Simulation summary

1. Ca2 P3 Zn2 (No. 12): HSE06+SOC undoped conductivity over relaxation time (best conducting, 600 K) 0.0017 ×10¹⁸ per Ω m s, undoped conductivity over relaxation time (best conducting, 900 K) 0.062 ×10¹⁸ per Ω m s, undoped conductivity over relaxation time (second, 600 K) 0.00045 ×10¹⁸ per Ω m s, undoped conductivity over relaxation time (second, 900 K) 0.017 ×10¹⁸ per Ω m s, undoped conductivity over relaxation time (third, 600 K) 0.00016 ×10¹⁸ per Ω m s, undoped conductivity over relaxation time (third, 900 K) 0.0054 ×10¹⁸ per Ω m s
2. As2 Ca1 Mg1 Sr1 (No. 36): r²SCAN+SOC undoped conductivity over relaxation time (a, 600 K) 2.5e-05 ×10¹⁸ per Ω m s, undoped conductivity over relaxation time (a, 900 K) 0.0029 ×10¹⁸ per Ω m s, undoped conductivity over relaxation time (b, 600 K) 7.4e-06 ×10¹⁸ per Ω m s, undoped conductivity over relaxation time (b, 900 K) 0.00081 ×10¹⁸ per Ω m s, undoped conductivity over relaxation time (c, 600 K) 1.9e-05 ×10¹⁸ per Ω m s, undoped conductivity over relaxation time (c, 900 K) 0.0019 ×10¹⁸ per Ω m s
3. defect chalcopyrite HgGa₂Te₄: HSE06+SOC undoped conductivity over relaxation time (600 K) 1.7e-05 ×10¹⁸ per Ω m s, undoped conductivity over relaxation time (900 K) 0.0022 ×10¹⁸ per Ω m s
4. Ag3SbSe4 (I-42m): r²SCAN+SOC (remark: The undoped crystal's own electrons and holes change the coefficient by 10 μV/K or more up to 10¹⁹ per cm³ at 300 K, up to 10²⁰ at 600 K and up to 10²⁰ at 900 K, and the second set's often at heavier doping and lower temperature too. Those values, of which some even have their sign reversed, hang on the gap, and on giving electrons and holes the same relaxation time. r2SCAN can close a real gap. HSE06 gives these bands a gap of 0.45 eV) undoped conductivity over relaxation time (300 K) 0.55 ×10¹⁸ per Ω m s, undoped conductivity over relaxation time (600 K) 1.6 ×10¹⁸ per Ω m s, undoped conductivity over relaxation time (900 K) 3.3 ×10¹⁸ per Ω m s
5. In1 O4 Sb1 (No. 14): r²SCAN+SOC undoped conductivity over relaxation time (best conducting, 900 K) 0.00022 ×10¹⁸ per Ω m s, undoped conductivity over relaxation time (second, 900 K) 0.00018 ×10¹⁸ per Ω m s, undoped conductivity over relaxation time (third, 900 K) 0.00018 ×10¹⁸ per Ω m s
6. Bi2 S4 Sn3 Te2 (No. 166): r²SCAN+SOC (remark: The undoped crystal's own electrons and holes change the coefficient by 10 μV/K or more up to 10¹⁹ per cm³ at 300 K, up to 10²⁰ at 600 K and up to 10²⁰ at 900 K, and the second set's often at heavier doping and lower temperature too. Those values hang on the gap, and on giving electrons and holes the same relaxation time. r2SCAN usually makes a gap too narrow. HSE06 gives these bands a gap of 0.12 eV) undoped conductivity over relaxation time (300 K) 0.81 ×10¹⁸ per Ω m s, undoped conductivity over relaxation time (600 K) 2.9 ×10¹⁸ per Ω m s, undoped conductivity over relaxation time (900 K) 5.5 ×10¹⁸ per Ω m s
7. As2 Ni4 Sb2 Zr3 (No. 121): r²SCAN+SOC (remark: The undoped crystal's own electrons and holes change the coefficient by 10 μV/K or more up to 10¹⁸ per cm³ at 600 K and up to 10²⁰ at 900 K, and the second set's often at heavier doping and lower temperature too. Those values, of which some even have their sign reversed, hang on the gap, and on giving electrons and holes the same relaxation time. r2SCAN usually makes a gap too narrow. HSE06 gives these bands a gap of 0.75 eV) undoped conductivity over relaxation time (300 K) 2.2e-05 ×10¹⁸ per Ω m s, undoped conductivity over relaxation time (600 K) 0.023 ×10¹⁸ per Ω m s, undoped conductivity over relaxation time (900 K) 0.32 ×10¹⁸ per Ω m s
8. Ag2 S2 Se2 Sn1 Sr1 (No. 5): r²SCAN+SOC (remark: The undoped crystal's own electrons and holes change the coefficient by 10 μV/K or more up to 10¹⁸ per cm³ at 600 K and up to 10¹⁹ at 900 K, and the second set's often at heavier doping and lower temperature too. Those values hang on the gap, and on giving electrons and holes the same relaxation time. r2SCAN usually makes a gap too narrow. HSE06 gives these bands a gap of 0.83 eV) undoped conductivity over relaxation time (third, 300 K) 0.00040 ×10¹⁸ per Ω m s, undoped conductivity over relaxation time (third, 600 K) 0.039 ×10¹⁸ per Ω m s, undoped conductivity over relaxation time (third, 900 K) 0.22 ×10¹⁸ per Ω m s
9. Ag1 Nb1 O3 (No. 63): r²SCAN+SOC (remark: The undoped crystal's own electrons and holes change the coefficient by 10 μV/K or more up to 10¹⁸ per cm³ at 900 K, and the second set's often at heavier doping and lower temperature too. Those values hang on the gap, and on giving electrons and holes the same relaxation time. r2SCAN usually makes a gap too narrow. HSE06 gives these bands a gap of 2.36 eV) undoped conductivity over relaxation time (a, 900 K) 0.0034 ×10¹⁸ per Ω m s, undoped conductivity over relaxation time (b, 900 K) 0.0061 ×10¹⁸ per Ω m s, undoped conductivity over relaxation time (c, 900 K) 0.0068 ×10¹⁸ per Ω m s
10. Ag1 Ba1 In1 Se3 (No. 11): HSE06+SOC undoped conductivity over relaxation time (900 K) 0.0016 ×10¹⁸ per Ω m s
11. 2H-WTe₂: HSE06+SOC undoped conductivity over relaxation time (a, 600 K) 0.0012 ×10¹⁸ per Ω m s, undoped conductivity over relaxation time (a, 900 K) 0.050 ×10¹⁸ per Ω m s, undoped conductivity over relaxation time (c, 600 K) 0.00035 ×10¹⁸ per Ω m s, undoped conductivity over relaxation time (c, 900 K) 0.014 ×10¹⁸ per Ω m s
12. Ag1 Ba1 Bi1 Se3 (No. 11): HSE06+SOC undoped conductivity over relaxation time (600 K) 0.00060 ×10¹⁸ per Ω m s, undoped conductivity over relaxation time (900 K) 0.023 ×10¹⁸ per Ω m s